| compound | system | functional | remark | initial-state Ga 1s binding-energy shift (relative to its element's mean in the defect-free film) [eV] | initial-state Ga 1s binding-energy shift (relative to the same atom without the defect) [eV] |
|---|---|---|---|---|---|
| low-density non-crystalline InGaZnO4 (mass density 5.53 g/cm³) | Ga atom (bonded to 5 O; 2.44 Å from the defect) at interstitial H (charge +1; as a hydroxyl; nearest metals Zn at 2.4 Å, Zn at 2.4 Å, Zn at 2.4 Å, Ga at 2.4 Å and In at 2.7 Å) | DFT (r2SCAN) | not checked against measurements; a learned potential made the glass; without the cell's charged background, about 0.2 eV higher per unit of positive charge; with the core hole its sign may differ | 0.03 | 0.38 |